InS (indium monosulfide), two-dimensional crystal, under an in-plane biaxial strain of +0.5%; rSCAN; E_vac − E_VBM: 6.0 eV
GeSSe, two-dimensional crystal; PBE (remark: doubtful); E_vac − E_VBM: 5.7 eV
Cd2SeS, sheet; HSEsol; E_vac − E_VBM: 5.6 eV
GaTe, sheet; PBE; E_vac − E_VBM: 5.3 eV
BiSbS3, two-dimensional crystal, with the lattice vectors of BiSbSe3; PBEsol; E_vac − E_VBM: 6.3 eV
MoS2 (molybdenum disulfide), two-dimensional crystal, with the lattice vectors of MoSe2; PBE; E_vac − E_VBM: 5.7 eV
Ge2SSe, two-dimensional crystal, under an in-plane biaxial strain of +2%; rev-vdW-DF2; E_vac − E_VBM: 5.0 eV
BiSb3S6, sheet, on the lattice of BiSb3Se6; HSE06@PBE (remark: doubtful); E_vac − E_VBM: 6.3 eV